compound, case, theory, remark, ¹⁷O quadrupolar coupling constant C_Q [MHz]
amorphous InGaZnO4 of low density (4.75 g/cm³), "O atom (bonded to 1 In and 2 Ga at 1.83 to 2.11 Å), defect-free, quenched sample 7", HSE06 on r2SCAN geometries, such values missed their lab check; a learned potential made the glass, 6.01